DFT results

With LAK on r²SCAN geometries, we obtain for an O atom (bonded to 1 In, 1 Ga and 2 Zn; 3.85 Å from the defect) at interstitial H (charge -1; as a hydroxyl; nearest metals Zn at 2.3 Å, Zn at 2.5 Å, Ga at 2.6 Å, Ga at 2.6 Å and Zn at 2.7 Å) in amorphous In-Ga-Zn oxide (In:Ga:Zn = 1:3:6) (remark: such values missed their lab check; a learned potential made the glass; it may ionize in a larger cell; metals trap two of the electrons, and in HSE06 such forms are almost never as stable as charge +1) a quadrupole coupling C_Q of ¹⁷O of 2.44 MHz.
With HSE06 on r²SCAN geometries, we obtain for an O atom (bonded to 2 In and 2 Ga at 1.89 to 2.40 Å) in In-Ga-Zn oxide (amorphous, 2:3:1 metal atomic ratio) (defect-free, quenched sample 6) (remark: such values missed their lab check; a learned potential made the glass) a quadrupole coupling C_Q of ¹⁷O of 4.33 MHz.
With r2SCAN, we obtain for an O atom (bonded to 3 In and 1 Zn at 1.95 to 2.23 Å) in In-Ga-Zn oxide (amorphous, 1:1:2 metal atomic ratio) (defect-free, quenched sample 8) (remark: such values missed their lab check; a learned potential made the glass) a quadrupole coupling C_Q of ¹⁷O of -1.76 MHz and a field-gradient asymmetry η of 0.45.
With r2SCAN, we obtain for an O atom (bonded to 2 Ga and 1 Zn; 2.85 Å from the defect) at an O vacancy (charge 0; the missing O was bonded to 3 Ga; nearest metals Ga at 1.4 Å, Ga at 1.7 Å, Ga at 2.4 Å, Zn at 3.4 Å and Zn at 3.7 Å) in amorphous gallium zinc oxide with an atomic Ga:Zn ratio of 1:2 (remark: such values missed their lab check; a learned potential made the glass; includes a lasting rearrangement of the glass) a quadrupole coupling C_Q of ¹⁷O of 5.37 MHz and a field-gradient asymmetry η of 0.59.
With LAK on r²SCAN geometries, we obtain for an O atom (bonded to 2 In and 2 Zn; 3.15 Å from the defect) at an O vacancy (charge 0; the missing O was bonded to 1 In and 3 Zn; nearest metals In at 1.9 Å, Zn at 2.0 Å, Zn at 2.3 Å, Zn at 2.4 Å and In at 2.9 Å) in amorphous indium zinc oxide with an atomic In:Zn ratio of 1:1 (remark: such values missed their lab check; a learned potential made the glass; it may ionize in a larger cell; the sign means little, as η is near 1) a quadrupole coupling C_Q of ¹⁷O of 1.61 MHz.
Calculations on an O atom (bonded to 1 In, 1 Ga and 1 Zn at 1.85 to 2.04 Å) in In-Ga-Zn oxide (amorphous, 1:4:1 metal atomic ratio) (defect-free, quenched sample 6) with HSE06 on r²SCAN geometries (remark: such values missed their lab check; a learned potential made the glass) yield a quadrupole coupling C_Q of ¹⁷O of 4.82 MHz.
Calculations on an O atom (bonded to 3 In; 3.21 Å from the defect) at an O vacancy holding one H (charge +1; as H on metal; the missing O was bonded to 4 In; nearest metals In at 2.1 Å, In at 2.1 Å, In at 2.4 Å, In at 2.5 Å and In at 3.5 Å) in In2O3 (amorphous) with LAK on r²SCAN geometries (remark: such values missed their lab check; a learned potential made the glass) yield a quadrupole coupling C_Q of ¹⁷O of 5.35 MHz.
With LAK on r²SCAN geometries, we obtain for an O atom (bonded to 1 Ga and 2 Zn; 2.86 Å from the defect) at interstitial H (charge -1; as H on metal; nearest metals In at 1.8 Å, Zn at 2.1 Å, Ga at 2.7 Å, Zn at 3.1 Å and Ga at 3.5 Å) in In-Ga-Zn oxide (amorphous, 3:2:1 metal atomic ratio) (remark: such values missed their lab check; a learned potential made the glass; usually not the lowest form at this charge) a quadrupole coupling C_Q of ¹⁷O of 4.46 MHz.
With HSE06 on r²SCAN geometries, we obtain for an O atom (bonded to 4 In at 2.12 to 2.30 Å) (the lower in coupling of 2 such) in In-Ga-Zn oxide (amorphous, 10:1:1 metal atomic ratio) (defect-free, quenched sample 7) (remark: such values missed their lab check; a learned potential made the glass) a quadrupole coupling C_Q of ¹⁷O of -2.92 MHz.
With r2SCAN, we obtain for an O atom (bonded to 3 Ga; 3.01 Å from the defect) at an O vacancy (charge 0; the missing O was bonded to 2 Ga and 1 Zn; nearest metals Zn at 1.6 Å, Ga at 1.7 Å, Ga at 1.7 Å, Ga at 3.2 Å and Ga at 3.7 Å) in amorphous gallium zinc oxide with an atomic Ga:Zn ratio of 5:1 (remark: such values missed their lab check; a learned potential made the glass) a quadrupole coupling C_Q of ¹⁷O of 6.46 MHz and a field-gradient asymmetry η of 0.48.
With r2SCAN, we obtain for an O atom (bonded to 3 In and 1 Zn; 4.00 Å from the defect) at two interstitial H from a split H2 (charge 0; as one H on metal and a hydroxyl; the metals nearest to either H are Zn at 1.7 Å, In at 2.1 Å, In at 2.6 Å, In at 2.8 Å and In at 2.9 Å) in amorphous indium zinc oxide with an atomic In:Zn ratio of 2:1 (remark: such values missed their lab check; a learned potential made the glass) a quadrupole coupling C_Q of ¹⁷O of 2.91 MHz and a field-gradient asymmetry η of 0.33.
With r2SCAN, we obtain for an O atom (bonded to 1 In and 3 Zn; 3.11 Å from the defect) at an O vacancy holding one H (charge +1; as H on metal; the missing O was bonded to 4 Zn; nearest metals Zn at 1.9 Å, Zn at 1.9 Å, Zn at 2.1 Å, Zn at 2.6 Å and Zn at 3.2 Å) in amorphous indium zinc oxide with an atomic In:Zn ratio of 1:5 (remark: such values missed their lab check; a learned potential made the glass; the sign means little, as η is near 1) a quadrupole coupling C_Q of ¹⁷O of -2.02 MHz and a field-gradient asymmetry η of 0.96.
With r2SCAN, we obtain for an O atom (bonded to 3 In and 1 Zn; 2.59 Å from the defect) at an O vacancy holding one H (charge +1; as H on metal; the missing O was bonded to 2 In and 1 Zn; nearest metals Zn at 1.9 Å, In at 2.2 Å, In at 2.6 Å, Zn at 2.7 Å and In at 3.3 Å) in amorphous indium zinc oxide with an atomic In:Zn ratio of 5:1 (remark: such values missed their lab check; a learned potential made the glass; includes a lasting rearrangement of the glass; the sign means little, as η is near 1) a quadrupole coupling C_Q of ¹⁷O of 0.63 MHz and a field-gradient asymmetry η of 0.95.
With LAK on r²SCAN geometries, we obtain for an O atom (bonded to 2 In, 1 Ga and 1 Zn; 2.93 Å from the defect) at an O vacancy (charge 0; the missing O was bonded to 2 In, 1 Ga and 1 Zn; nearest metals In at 1.8 Å, Zn at 1.9 Å, In at 2.3 Å, Zn at 3.2 Å and Ga at 3.2 Å) in amorphous In-Ga-Zn oxide (In:Ga:Zn = 1:3:2) (remark: such values missed their lab check; a learned potential made the glass; includes a lasting rearrangement of the glass) a quadrupole coupling C_Q of ¹⁷O of 2.34 MHz.
With HSE06 on r²SCAN geometries, we obtain for an O atom (bonded to 2 In, 1 Ga and 1 Zn at 1.89 to 2.25 Å) in amorphous In-Ga-Zn oxide (In:Ga:Zn = 2:1:3) (defect-free, quenched sample 4) (remark: such values missed their lab check; a learned potential made the glass) a quadrupole coupling C_Q of ¹⁷O of -4.24 MHz.
Calculations on an O atom (bonded to 3 Ga at 1.88 to 2.08 Å) in amorphous indium gallium oxide with an atomic In:Ga ratio of 1:5 (defect-free, quenched sample 5) with HSE06 on r²SCAN geometries (remark: such values missed their lab check; a learned potential made the glass) yield a quadrupole coupling C_Q of ¹⁷O of 4.33 MHz.
With HSE06 on r²SCAN geometries, we obtain for an O atom (bonded to 2 In and 2 Zn; 3.68 Å from the defect) at interstitial H (charge +1; as a hydroxyl; nearest metals Zn at 2.3 Å, In at 2.6 Å, In at 2.6 Å, In at 2.6 Å and In at 3.0 Å) in In-Ga-Zn oxide (amorphous, 3:1:1 metal atomic ratio) (remark: such values missed their lab check; a learned potential made the glass; the structure isn't a minimum in HSE06; includes a lasting rearrangement of the glass) a quadrupole coupling C_Q of ¹⁷O of 2.46 MHz.
Calculations on an O atom (bonded to 1 In, 1 Ga and 2 Zn; 3.72 Å from the defect) at interstitial H (charge +1; as a hydroxyl; nearest metals Ga at 2.4 Å, Zn at 2.5 Å, In at 2.6 Å, In at 3.1 Å and Zn at 3.1 Å) in amorphous InGaZnO4 generated with a cooling rate of 3 K/ps with r2SCAN (remark: such values missed their lab check; a learned potential made the glass) yield a quadrupole coupling C_Q of ¹⁷O of -2.01 MHz and a field-gradient asymmetry η of 0.81.
With LAK on r²SCAN geometries, we obtain for an O atom (bonded to 3 Ga; 3.51 Å from the defect) at an O vacancy (charge 0; the missing O was bonded to 3 Ga; nearest metals Ga at 1.4 Å, Ga at 1.9 Å, Ga at 2.7 Å, Zn at 3.2 Å and Ga at 3.5 Å) in amorphous gallium zinc oxide with an atomic Ga:Zn ratio of 2:1 (remark: such values missed their lab check; a learned potential made the glass) a quadrupole coupling C_Q of ¹⁷O of 4.07 MHz.
With HSE06 on r²SCAN geometries, we obtain for an O atom (bonded to 2 In and 1 Ga; 3.11 Å from the defect) at interstitial H (charge -1; as a hydroxyl; nearest metals Ga at 2.3 Å, Ga at 2.3 Å, Zn at 2.8 Å, Zn at 3.0 Å and In at 3.0 Å) in In-Ga-Zn oxide (amorphous, 1:2:1 metal atomic ratio) (remark: such values missed their lab check; a learned potential made the glass; metals trap two of the electrons, and in HSE06 such forms are almost never as stable as charge +1; includes a lasting rearrangement of the glass) a quadrupole coupling C_Q of ¹⁷O of 4.03 MHz.
Calculations on an O atom (bonded to 1 In and 2 Ga at 1.88 to 2.11 Å) in amorphous indium gallium oxide with an atomic In:Ga ratio of 3:1 (defect-free, quenched sample 6) with HSE06 on r²SCAN geometries (remark: such values missed their lab check; a learned potential made the glass) yield a quadrupole coupling C_Q of ¹⁷O of 3.07 MHz.
With HSE06 on r²SCAN geometries, we obtain for an O atom (bonded to 3 In; 2.86 Å from the defect) at interstitial H (charge -1; as H on metal; nearest metals Zn at 1.6 Å, In at 2.0 Å, In at 3.3 Å, In at 3.3 Å and Zn at 3.4 Å) in In-Ga-Zn oxide (amorphous, 5:1:6 metal atomic ratio) (remark: such values missed their lab check; a learned potential made the glass; usually not the lowest form at this charge) a quadrupole coupling C_Q of ¹⁷O of 5.65 MHz.
With LAK on r²SCAN geometries, we obtain for an O atom (bonded to 3 In and 1 Zn; 3.42 Å from the defect) at an O vacancy (charge 0; the missing O was bonded to 4 In; nearest metals In at 1.8 Å, In at 2.1 Å, In at 2.2 Å, In at 2.8 Å and In at 3.5 Å) in amorphous In-Ga-Zn oxide (In:Ga:Zn = 4:1:1) (remark: such values missed their lab check; a learned potential made the glass; includes a lasting rearrangement of the glass) a quadrupole coupling C_Q of ¹⁷O of 1.72 MHz.
With LAK on r²SCAN geometries, we obtain for an O atom (bonded to 1 Ga and 2 Zn; 3.44 Å from the defect) at an O vacancy holding two H (charge +2; as one H on metal and a hydroxyl; the missing O was bonded to 2 Ga and 1 Zn; nearest metals Zn at 1.7 Å, Ga at 1.8 Å, Ga at 3.0 Å, Ga at 3.1 Å and Ga at 3.6 Å) in amorphous Ga-Zn oxide (Ga:Zn = 1:1) (remark: such values missed their lab check; a learned potential made the glass; includes a lasting rearrangement of the glass) a quadrupole coupling C_Q of ¹⁷O of 3.86 MHz.
Calculations on an O atom (bonded to 1 Ga and 3 Zn at 1.82 to 2.13 Å) in amorphous gallium zinc oxide with an atomic Ga:Zn ratio of 1:5 (defect-free, quenched sample 3) with HSE06 on r²SCAN geometries (remark: such values missed their lab check; a learned potential made the glass) yield a quadrupole coupling C_Q of ¹⁷O of -1.85 MHz.
With r2SCAN, we obtain for an O atom (bonded to 1 In and 2 Ga; 2.96 Å from the defect) at interstitial H (charge +1; as a hydroxyl; nearest metals Ga at 2.4 Å, In at 2.6 Å, Ga at 2.7 Å, In at 2.7 Å and Ga at 2.8 Å) in amorphous In-Ga oxide (In:Ga = 2:1) (remark: such values missed their lab check; a learned potential made the glass) a quadrupole coupling C_Q of ¹⁷O of 5.17 MHz and a field-gradient asymmetry η of 0.49.
With r2SCAN, we obtain for an O atom (bonded to 3 In and 1 Ga; 3.70 Å from the defect) at an O vacancy (charge 0; the missing O was bonded to 3 In and 1 Ga; nearest metals In at 1.6 Å, In at 2.0 Å, Ga at 2.4 Å, In at 2.4 Å and In at 3.7 Å) in amorphous indium gallium oxide with an atomic In:Ga ratio of 1:1 (remark: such values missed their lab check; a learned potential made the glass; the sign means little, as η is near 1) a quadrupole coupling C_Q of ¹⁷O of 2.26 MHz and a field-gradient asymmetry η of 0.90.
With r2SCAN, we obtain for an O atom (bonded to 3 Ga at 1.82 to 2.01 Å) in amorphous In-Ga oxide (In:Ga = 1:2) (defect-free, quenched sample 5) (remark: such values missed their lab check; a learned potential made the glass) a quadrupole coupling C_Q of ¹⁷O of 4.49 MHz and a field-gradient asymmetry η of 0.52.
Calculations on an O atom (bonded to 1 In, 1 Ga and 1 Zn; 3.23 Å from the defect) at interstitial H (charge -1; as a hydroxyl; nearest metals Ga at 2.4 Å, Ga at 2.5 Å, In at 2.6 Å, In at 2.7 Å and Zn at 3.2 Å) in amorphous In-Ga-Zn oxide (In:Ga:Zn = 3:1:2) with LAK on r²SCAN geometries (remark: such values missed their lab check; a learned potential made the glass; it may ionize in a larger cell; metals trap two of the electrons, and in HSE06 such forms are almost never as stable as charge +1) yield a quadrupole coupling C_Q of ¹⁷O of 4.88 MHz.
With LAK on r²SCAN geometries, we obtain for an O atom (bonded to 4 Zn; 3.37 Å from the defect) at an O vacancy with one H 2.7 Å away (charge -1; as H on metal; the missing O was bonded to 1 In, 1 Ga and 1 Zn; the metals nearest to the vacant site are Zn at 1.8 Å, In at 1.8 Å, In at 2.8 Å, In at 2.9 Å and Ga at 3.1 Å) in In-Ga-Zn oxide (amorphous, 4:2:3 metal atomic ratio) (remark: such values missed their lab check; a learned potential made the glass; metals trap two of the electrons, and in HSE06 such forms are almost never as stable as charge +1) a quadrupole coupling C_Q of ¹⁷O of -2.95 MHz.
Calculations on an O atom (bonded to 3 Ga; 3.09 Å from the defect) at an O vacancy holding two H (charge 0; as two H on metals; the missing O was bonded to 3 Ga; nearest metals Ga at 1.7 Å, Ga at 2.1 Å, Ga at 2.9 Å, Ga at 3.2 Å and Ga at 3.5 Å) in amorphous Ga2O3 with HSE06 on r²SCAN geometries (remark: such values missed their lab check; a learned potential made the glass) yield a quadrupole coupling C_Q of ¹⁷O of 4.37 MHz.
With LAK on r²SCAN geometries, we obtain for an O atom (bonded to 2 In, 1 Ga and 1 Zn; 3.46 Å from the defect) at an O vacancy holding two H (charge 0; as two H on metals; the missing O was bonded to 3 In and 1 Zn; nearest metals In at 2.0 Å, Zn at 2.1 Å, In at 2.2 Å, In at 2.3 Å and Zn at 3.6 Å) in In-Ga-Zn oxide (amorphous, 2:1:2 metal atomic ratio) (remark: such values missed their lab check; a learned potential made the glass) a quadrupole coupling C_Q of ¹⁷O of -2.10 MHz.